DFT results

- KBeP (P-6m2, #187): vdW-DF2 E_form -0.6 eV atom⁻¹
- CdZn2PBr3 (Pm, #6): WC E_form -0.7 eV atom⁻¹